First-principles data

| compound | space group | case | theory | remark | result |
|---|---|---|---|---|---|
| tetragonal CaNSnY2 | P4/mmm | - | hybrid DFT (HSE06) | - | N(E) within ~0.4 eV of EF 0.344 states/eV per atom |
| monoclinic Al9Ni2 | P21/c | substitutional Zn impurity at the Al site (site 5 of 5), 1 of 36 replaced | DFT (LDA) | doubtful: it includes the strain energy of another functional's geometry | substitution energy 0.18 eV |